Calculated properties

crystal & case & functional & remark & shortest adsorbate-surface C(ads)···H(surf) contact (non-bonded) [Å] & largest Δd(C-F) on adsorption [Å] \\
\hline
CF2 on partially silylated alpha-cristobalite SiO2(101) with 2.4 OSiMe3 and 2.4 OH per nm² & adsorbed as the whole molecule, 0.61 per square nanometre & r²SCAN+rVV10 & one of several forms of this termination; at best metastable, as a reacted form is lower in r2SCAN+rVV10 & 2.05 & -0.015 \\